Calculated properties

With r2SCAN meta-GGA, we obtain for PdHgF6 in R-3 an enthalpy of formation of -1.54 eV atom⁻¹. With HSE06 hybrid DFT, we obtain for Ca3LaPd4 in P4/mmm (remark: doubtful: it includes the strain energy of another functional's geometry) an enthalpy of formation of -0.78 eV atom⁻¹. With r2SCAN+rVV10, we obtain for trigonal Cl6 K1 Li1 Mn1 in P312, trigonal an enthalpy of formation of -1.66 eV atom⁻¹. Calculations on ZrScAg8 in C2/m with r2SCAN meta-GGA yield an enthalpy of formation of -0.06 eV atom⁻¹. Calculations on Ag3BiO4 in Amm2 with DFT (PBEsol) yield an enthalpy of formation of -0.27 eV atom⁻¹. With rev-vdW-DF2, we obtain for monoclinic Pt2 S3 Se5 Zr2 in Pm, monoclinic an enthalpy of formation of -0.93 eV atom⁻¹. Calculations on PdZn4 in Immm with r2SCAN meta-GGA yield an enthalpy of formation of -0.25 eV atom⁻¹. With r2SCAN meta-GGA, we obtain for orthorhombic C1 V3 in Pnma, orthorhombic an enthalpy of formation of -0.40 eV atom⁻¹.